Computed values

Calculations on orthorhombic Fe-Ru-Ga compound FeRuGa₆ (Pmn2₁) with PBEsol yield a bulk modulus B_0 of 119 GPa.